Calculated properties

We ran r2SCAN meta-GGA on a neutral Al vacancy in a sheet of CuAlTe2 (36-atom cell) and found that its work function is 4.93 eV.
We ran HSE06 hybrid DFT on the (100) face of tetragonal Ba<sub>2</sub>Cu<sub>3</sub>Se<sub>2</sub>O<sub>2</sub> [I4/mmm] (film thickness 4.0 Å) and found that its work function is 4.89 eV.
We ran HISS on the (100) face of tetragonal Ag<sub>2</sub>CuSnTe<sub>4</sub> [I-42m] (film thickness 15.3 Å) and found that its work function is 5.27 eV.
When the (101) face of tetragonal AuPb<sub>3</sub> [I-42m] (film thickness 8.0 Å) is calculated with DFT-LDA, the work function is 4.10 eV.
We ran DFT (PBEsol) on the (100) face of tetragonal Hf<sub>4</sub>TiC<sub>5</sub> [I4/m] (film thickness 7.2 Å) and found that its work function is 3.63 eV.
When a (100) slab of TiFePt<sub>2</sub> (~8 Å slab cut parallel to {110} of the tetragonal parent structure, with Mn occupying the outermost Fe sites) is calculated with DFT (PBEsol) (remark: doubtful), the work function is 4.53 eV.
We ran r2SCAN+SOC on the (101) face of tetragonal Ta<sub>5</sub>Nb<sub>4</sub>Pd [P4/mmm] (film thickness 12.8 Å) and found that its work function is 3.56 eV.
We ran SOGGA on the (100) face of tetragonal CaRh<sub>2</sub>Ge<sub>2</sub> [P4/nmm] (film thickness 6.3 Å) and found that its work function is 3.92 eV.
When the (100) surface of LaRu2Ge2 [I4/mmm] (4.3 Å film) is calculated with DFT-LDA, the work function is 4.40 eV.
When a (10-11) slab of Ti<sub>3</sub>In<sub>2</sub> (parent-cubic {411} orientation, thickness of about 8 Å, with replacement of the outermost indium by thallium) is calculated with HSE06 hybrid DFT (remark: doubtful), the work function is 4.15 eV.
When the (110) face of tetragonal Ta<sub>3</sub>NbMn<sub>2</sub> [P4/mmm] (film thickness 8.7 Å) is calculated with DFT-LDA, the work function is 4.26 eV.
When the (010) face of orthorhombic V<sub>3</sub>Cr [Immm] (film thickness 8.3 Å) is calculated with r2SCAN meta-GGA, the work function is 4.82 eV.